DFT results

Crystal & Symmetry & Theory & Calculated widest gap near the Fermi level [eV] & Calculated gap between filled and empty levels [eV] \\
\hline
CoPSe (cobalt phosphoselenide) & P213 & r2SCAN+rVV10 & 1.115 & 1.115 \\